Calculated properties

crystal  symmetry  system  method  remark  result
In4Se3S  C2/m  sheet, 2 layers  PET-OMAD-S+D3(BJ) (machine-learned potential)  -  energy of cleavage 0.5 J/m2
TiCrP (10-10)  P-62m  5.5 Å thick  DFT-r2SCAN  doubtful  DOS within ~0.2 eV of E_F 0.890 states/eV per atom
MoAlGe  P3212  -  DFT-r2SCAN  -  DOS within ~0.4 eV of E_F 0.451 states/eV per atom
zinc-blende hafnium carbide (110)  -  10.6 Å thick  DFT-PBEsol  -  ionisation energy 3.2 eV